We ran DFT (r2SCAN) on orthorhombic La-Ir-Ga compound La5IrGa2 [#55] and found that its occupation n_4s per Ga atom is 1.2, its occupied Ga 4s band center relative to the Fermi level is -5.64 eV, its occupation n_4p per Ga atom is 2.2 and its occupied Ga 4p band center relative to the Fermi level is -1.03 eV.

When hexagonal cesium indium bromide Cs3In2Br9 [#194] is calculated with r2SCAN+rVV10, the nearest-neighbour In–Br distance is 2.59 Å and the nearest-neighbour Cs–Br distance is 3.83 Å.

When hexagonal MnCsF3 [#194] is calculated with hybrid DFT (HSE06), the theoretical band gap is 5.69 eV.

When monoclinic La-Y-Ru compound La2Y2Ru [#12] is calculated with DFT (r2SCAN), the mean atomic volume is 32.2 A^3/atom.

When monoclinic C4H8N10O4 [#14] is calculated with r2SCAN+rVV10, the effective electron mass in the a direction is 2.6 mₑ, the me* (⊥ ab) is 16 mₑ and the electron effective mass along [010] is 18 mₑ.

We ran r2SCAN+rVV10 on orthorhombic calcium tin telluride Ca2SnTe4 [#62] and found that its Te 5p-band center vs. VBM (occupied states) is -1.55 eV.

When delafossite CuCoO2 [R-3m] is calculated with r2SCAN+U shifted to the HSE06 gap, the theoretical absorption onset relative to the band gap is 0.78 eV, the energy at which direct absorption first reaches 10 per micrometre is 3.22 eV, the direct absorption coefficient at 589 nm is 0.00 per μm and the photovoltaic efficiency limit of a 0.5 μm film from direct optical transitions is 2.0 %.

When monoclinic gallium chromium oxide GaCrO3 [#15] is calculated with r2SCAN+U, the elastic stiffness constant C46 is 14.9 GPa.